Calculated properties

At the r2SCAN level, S on the Si site at the Σ11 (113)[1-10] symmetric tilt grain boundary of fluorite-structured CoSi2 (solute concentration per unit boundary area: 2.13 nm⁻²) shows a d_min(S-Co) of 2.16 angstrom, a d_min(S-Si) of 2.18 angstrom and a solute-induced expansion normal to the boundary (relative to the clean boundary) of -0.02 angstrom.